{"compound": "YSc3O6", "space_group": "Ia-3, No. 206", "method": "DFT (r2SCAN)", "ω_max [1/cm]": 702, "highest LO phonon frequency at Γ [1/cm]": 702, "⟨ωph⟩ [1/cm]": 358, "Debye temperature from the first moment of the phonon density of states [K]": 688, "width of the largest phonon bandgap [1/cm]": 20, "E_ZPE [meV/atom]": 66.7}
{"compound": "Ba2Ag2TeSeF2", "space_group": "P4mm, No. 99", "method": "DFT (r2SCAN)", "remark": "signs depend on the cell's orientation", "e15 component of the piezoelectric stress tensor [C/m²]": 0.02, "e31 component of the piezoelectric stress tensor [C/m²]": -0.06, "e33 component of the piezoelectric stress tensor [C/m²]": 0.00}
{"compound": "orthorhombic manganese(II) orthovanadate", "method": "r2SCAN+U", "coefficient of thermal expansion (CTE) in the a direction at 300 K [ppm/°C]": 16.0, "thermal expansion coefficient along the b axis at 300 K [ppm/°C]": 4.7, "c-axis CTE at 300 K [ppm/°C]": 4.0}
{"compound": "CNAS (Ca3Al3NbSi2O14)", "method": "DFT (r2SCAN)", "Raman shift Δν̃ of the most intense peak [1/cm]": 818, "integrated intensity of the strongest Raman line as a percentage of the total": 18, "scattering efficiency of the most intense Raman band [×10⁻⁹ per cm per sr]": 33, "Raman efficiency summed over all modes [×10⁻⁹ per cm per sr]": 180, "⟨ε∞⟩": 3.16}
{"compound": "ordered Hf0.5Zr0.5O2", "space_group": "P-4m2, No. 115", "method": "DFT (r2SCAN)", "phonon free energy Fph(50 K) [meV/atom]": 67, "phonon free energy Fph(100 K) [meV/atom]": 66, "phonon free energy Fph(200 K) [meV/atom]": 56, "phonon free energy Fph(298 K) [meV/atom]": 39, "phonon free energy Fph(600 K) [meV/atom]": -48, "phonon free energy Fph(1000 K) [meV/atom]": -218}
{"compound": "CoC4N2H4Cl2", "space_group": "Cmmm, No. 65", "method": "r2SCAN+rVV10", "remark": "has imaginary modes; without LO-TO splitting", "maximum zone-center phonon frequency (no LO-TO splitting) [1/cm]": 3242}
{"compound": "ordered GeTe0.75Se0.25", "space_group": "R3m, No. 160", "system": "free carriers (electrons)", "method": "HSE06 with spin–orbit coupling", "max. power factor/τ (T = 300 K) [×10¹⁰ W/(m K² s)]": 9.9, "max. power factor/τ (T = 600 K) [×10¹⁰ W/(m K² s)]": 41, "max. power factor/τ (T = 900 K) [×10¹⁰ W/(m K² s)]": 88}
{"compound": "ScIn(AsO4)2", "space_group": "I-4m2", "method": "DFT (r2SCAN)", "NLO coefficient d_powder [pm/V]": 1.01, "max. d_SHG (all polarizations parallel) [pm/V]": 1.37, "Miller's delta [pm/V]": 0.048}
{"compound": "Sr2ScAlO5", "space_group": "Ima2", "method": "DFT (r2SCAN)", "static k value": 16.4}
{"compound": "copper hydrogen selenite", "space_group": "P21/c, No. 14", "system": "calculated at 300 K", "method": "r2SCAN+rVV10", "frequency at 50% cumulative lattice thermal conductivity for 100 nm grains [1/cm]": 54, "frequency at 90% cumulative lattice thermal conductivity for 100 nm grains [1/cm]": 236}
{"compound": "Sr3Mo2N6", "space_group": "Imm2, No. 44", "system": "calculated at 600 K", "method": "DFT (r2SCAN)", "median group speed of heat-carrying modes in the direction of poorest heat conduction [km s⁻¹]": 2.4, "τ_median of heat carriers along the axis of smallest κ [ps]": 6.2}
{"compound": "AgTi3S6", "space_group": "P-31c, No. 163", "method": "DFT (r2SCAN)", "plasma frequency along the a axis [eV]": 2.6, "ωp (E ∥ c) [eV]": 1.2}
{"compound": "Ge2TeS2", "space_group": "Cc, No. 9", "system": "free carriers (electrons)", "method": "r2SCAN with spin–orbit coupling", "S (600 K, doping 1e+18 cm⁻³) [μV/K]": -680, "S (600 K, doping 1e+19 cm⁻³) [μV/K]": -482, "S (600 K, doping 1e+20 cm⁻³) [μV/K]": -289, "S (600 K, doping 1e+21 cm⁻³) [μV/K]": -117}
{"compound": "La3SbO4Cl4", "space_group": "Pmm2", "method": "DFT (r2SCAN)", "1D u_rms(La) at 298 K [Å]": 0.080, "1D u_rms(Sb) at 298 K [Å]": 0.091, "1D u_rms(O) at 298 K [Å]": 0.088, "1D u_rms(Cl) at 298 K [Å]": 0.106}
{"compound": "Pb2BiAuTe2S3", "space_group": "Pmmn", "system": "at 300 K", "method": "r2SCAN+rVV10", "remark": "metallic, and in good metals electrons carry most of the heat; the lattice part leaves out scattering by electrons, so may be too high", "κ_lat [W/(m·K)]": 1.2, "lattice contribution to thermal conductivity in the isotopically pure limit [W/(m·K)]": 1.2, "polycrystalline lattice thermal conductivity (100 nm grain size) [W/(m·K)]": 1.1, "thermal diffusivity α (lattice only) [mm²/s]": 0.78, "isochoric heat capacity per unit volume [MJ/(m³ K)]": 1.51, "Cv-weighted anharmonic phonon linewidth as % of frequency": 5.8}
{"compound": "Mg3N2", "space_group": "Ia-3", "method": "DFT (r2SCAN)", "static k value": 9.7}
{"compound": "SrAg2O2", "space_group": "I41/amd", "system": "electrons", "method": "HSE06 with spin–orbit coupling", "S (300 K, doping 1e+18 cm⁻³) [μV/K]": -510, "S (300 K, doping 1e+19 cm⁻³) [μV/K]": -313, "S (300 K, doping 1e+20 cm⁻³) [μV/K]": -130, "S (300 K, doping 1e+21 cm⁻³) [μV/K]": -30}
{"compound": "PdGeS", "space_group": "Pca21, No. 29", "method": "DFT (r2SCAN)", "remark": "without LO-TO splitting", "maximum zone-center phonon frequency (no LO-TO splitting) [1/cm]": 353}
{"compound": "BaAu2P4", "space_group": "Fddd, No. 70", "method": "HSE06 with spin–orbit coupling", "relaxation-time-normalized electrical conductivity of the undoped crystal at 600 K [×10¹⁸ per Ω m s]": 0.011, "relaxation-time-normalized electrical conductivity of the undoped crystal at 900 K [×10¹⁸ per Ω m s]": 0.21}
{"compound": "Be2GeSiAs4", "space_group": "I-4, No. 82", "method": "DFT (r2SCAN)", "Raman shift Δν̃ of the most intense peak [1/cm]": 517, "integrated intensity of the strongest Raman line as a percentage of the total": 24, "scattering efficiency of the most intense Raman band [×10⁻⁹ per cm per sr]": 3900, "Raman efficiency summed over all modes [×10⁻⁹ per cm per sr]": 17000, "⟨ε∞⟩": 10.39}
{"compound": "CaTi(BO3)2", "space_group": "R-3, No. 148", "method": "hybrid DFT (HSE06)", "ion-clamped dielectric constant": 3.54, "refr. index": 1.88, "Δn": 0.190, "reflectivity below the band gap": 0.094, "electronic polarizability αe [Å³ per formula unit]": 11.4}
{"compound": "Cu3MoO3F3", "space_group": "R3", "method": "DFT (r2SCAN)", "Raman shift Δν̃ of the most intense peak [1/cm]": 746, "integrated intensity of the strongest Raman line as a percentage of the total": 53, "scattering efficiency of the most intense Raman band [×10⁻⁹ per cm per sr]": 61000, "Raman efficiency summed over all modes [×10⁻⁹ per cm per sr]": 110000, "⟨ε∞⟩": 9.33}
{"compound": "monoclinic ScOF", "space_group": "P21/c", "system": "at 300 K", "method": "DFT (r2SCAN)", "κ_lat [W/(m·K)]": 8.0, "lattice contribution to thermal conductivity in the isotopically pure limit [W/(m·K)]": 8.0, "polycrystalline lattice thermal conductivity (100 nm grain size) [W/(m·K)]": 6.5, "thermal diffusivity α (lattice only) [mm²/s]": 2.8, "isochoric heat capacity per unit volume [MJ/(m³ K)]": 2.83, "Cv-weighted anharmonic phonon linewidth as % of frequency": 1.9}
{"compound": "Ag3TaTe2Se2", "space_group": "Cmm2, No. 35", "method": "r2SCAN+rVV10", "1D u_rms(Ag) at 298 K [Å]": 0.175, "1D u_rms(Ta) at 298 K [Å]": 0.113, "1D u_rms(Te) at 298 K [Å]": 0.147, "1D u_rms(Se) at 298 K [Å]": 0.145}